Computed values

| compound | symmetry | case | functional | remark | activation barrier E_a for dissociative adsorption of H₂S(g) calculated with the r2SCAN functional [eV] |
|---|---|---|---|---|---|
| palladium telluride Pd₇Te | Fm3̄m | (111) surface plane | r2SCAN | on the Pd side of (111), with the saddle 0.72 eV below the gas | 0.00 |
| intermetallic Mn₃Pd₆Sn | C2/m | (001) surface plane | r2SCAN | on (001), with the saddle 0.01 eV below the gas | 0.00 |